Calculated properties

Q: What does r2SCAN give for Zn substituting for Al (5-fold site) in ordered LaPd₂In₀.₅Al₁.₅ (C222, orthorhombic) (on 1 of 9 sublattice sites)?
A: The density of states within about 0.4 eV of the Fermi energy is 0.605 states/eV per atom.